Simulation summary

the study of adsorption in BEEF-vdW (on RPBE's structures) gives the Ag₆Au₁₇Ni (0001) surface (P6̄2m, hexagonal) (slab: large) a spread of the adsorption energy of COOH over BEEF-vdW's ensemble of 0.20 eV, a spread of the adsorption energy of HCOO over BEEF-vdW's ensemble of 0.22 eV and a spread of the adsorption energy of COOH less that of HCOO over BEEF-vdW's ensemble of 0.10 eV.
the study of adsorption in BEEF-vdW (on RPBE's structures) gives the Ga₂Ni₅P (010) surface (Cmmm, orthorhombic) (slab: large) a spread of the adsorption energy of COOH over BEEF-vdW's ensemble of 0.18 eV, a spread of the adsorption energy of HCOO over BEEF-vdW's ensemble of 0.20 eV and a spread of the adsorption energy of COOH less that of HCOO over BEEF-vdW's ensemble of 0.10 eV.